Computed values

## Fe₄Pt₃Pd (space group P4/mmm, #123), neutral Pd-on-Fe antisite, 32-atom host supercell, chemical potentials taken from the elemental phases
PET-OMat-S (machine-learned potential) results
formation energy: 0.14 eV

## PdAgO3 (space group Cmmm), neutral Ag-on-Pd antisite, 30-atom cell, from the pure elements
DFT-PBEsol results
formation energy: 1.73 eV

## InGa5P6 (space group P-4m2), neutral In-on-Ga antisite (site 3 of 3), 24-atom cell, from the pure elements
DFT-HSE06 results
remark: doubtful: it includes the strain energy of another functional's geometry
formation energy: 0.55 eV

## Sr6RhPt (space group P-31c), neutral Pt interstitial, 32-atom cell, from the pure elements
DFT-r2SCAN results
formation energy: -1.53 eV

## Hf₅MnSb₂ (space group C2/c, #15), neutral Mn-site vacancy, 32-atom host supercell, chemical potentials taken from the elemental phases
DFT-r2SCAN results
remark: doubtful
formation energy: 3.02 eV

## Ti₂C (space group P-3m1, #164), neutral Ti self-interstitial, Ti-rich environment, 27 atoms per supercell
DFT (LDA) results
remark: doubtful: it includes the strain energy of another functional's geometry
formation energy: 2.65 eV

## Sc₄RuCu₂Zn (space group R-3m, #166), neutral Ru-site vacancy, 32-atom host supercell, chemical potentials taken from the elemental phases
SevenNet-0 (machine-learned potential) results
formation energy: 1.63 eV

## Mg4NbPd5 (space group P4/mmm), neutral Pd vacancy (site 2 of 3), 40-atom cell, from the pure elements
rMS-RPBEl results
remark: doubtful: it includes the strain energy of another functional's geometry
formation energy: 2.40 eV

## Ca₄PtBiO (space group I4mm, #107), neutral O-site vacancy, 35-atom host supercell, chemical potentials taken from the elemental phases
r2SCAN+D3(BJ) results
remark: doubtful: it includes the strain energy of another functional's geometry
formation energy: 6.41 eV

## Hf2V3Pt (space group R-3m), neutral Pt-on-Hf antisite, 24-atom cell, from the pure elements
DFT-PBEsol results
formation energy: 0.45 eV

## Ge₆STe₅ (space group P1, #1), neutral Te-on-Ge antisite (site 5 of 6), 24-atom host supercell, chemical potentials taken from the elemental phases
WC results
remark: doubtful: it includes the strain energy of another functional's geometry
formation energy: 0.97 eV

## NbRh2Al (space group P4/mmm), neutral Al vacancy, 32-atom cell, from the pure elements
DFT (LDA) results
remark: doubtful: it includes the strain energy of another functional's geometry
formation energy: 4.07 eV

## LaAl₄ (space group I4/mmm, #139), neutral B interstitial defect, La-rich environment, 25 atoms per supercell
DFT-HSE06 results
remark: doubtful: it includes the strain energy of another functional's geometry
formation energy: 1.96 eV

## Hf₅Ru₆Sn (space group Immm, #71), neutral B interstitial defect, 24-atom host supercell, chemical potentials taken from the elemental phases
PET-OMAD-S (machine-learned potential) results
formation energy: 1.81 eV

## chalcopyrite CuTlS₂ (space group I-42d, #122), neutral Tl-on-S antisite, 32-atom host supercell, chemical potentials taken from the elemental phases
optB86b-vdW results
remark: doubtful: it includes the strain energy of another functional's geometry
formation energy: 0.93 eV

## MgZn₅S₃Te₃ (space group P3m1, #156), neutral Zn-site vacancy (site 1 of 5), 36-atom host supercell, chemical potentials taken from the elemental phases
DFT-PBEsol results
formation energy: 2.12 eV

## Ca₂LuSbO₆ (space group R-3, #148), neutral Ca-site vacancy, 40-atom host supercell, chemical potentials taken from the elemental phases
DFT-HSE06 results
remark: doubtful: it includes the strain energy of another functional's geometry
formation energy: 10.36 eV

## ScSi₂TaO₈ (space group I-4, #82), neutral O-site vacancy (site 2 of 2), 24-atom host supercell, chemical potentials taken from the elemental phases
DFT-HSE06 results
remark: doubtful: it includes the strain energy of another functional's geometry
formation energy: 5.66 eV

## LaPo (space group Fm-3m, #225), neutral Po self-interstitial, Po-rich environment, 32 atoms per supercell
PET-MAD-S 1.6 (machine-learned potential) results
formation energy: 1.42 eV

## RbTlS₅ (space group Cm, #8), neutral S-site vacancy (site 1 of 3), 28-atom host supercell, chemical potentials taken from the elemental phases
DFT-HSE06 results
formation energy: 0.17 eV

## LaMnF₅ (space group C2/c, #15), neutral F-site vacancy (next to 1 La and 1 Mn), 28-atom host supercell, chemical potentials taken from the elemental phases
DFT-r2SCAN results
remark: not the ground state
formation energy: 6.30 eV

## In₇P₄As₃ (space group Cm, #8), neutral As-on-In antisite (site 4 of 7), 42-atom host supercell, chemical potentials taken from the elemental phases
r2SCAN+D4 results
remark: doubtful: it includes the strain energy of another functional's geometry
formation energy: 2.09 eV

## CuInTe₂ (space group R3m, #160), neutral In-on-Cu antisite, 28-atom host supercell, chemical potentials taken from the elemental phases
rev-vdW-DF2 results
remark: doubtful: it includes the strain energy of another functional's geometry
formation energy: 0.90 eV

## Cd₅Zn₃SSe₇ (space group R3m, #160), neutral Zn-site vacancy (site 3 of 3), 48-atom host supercell, chemical potentials taken from the elemental phases
DFT-r2SCAN results
formation energy: 3.84 eV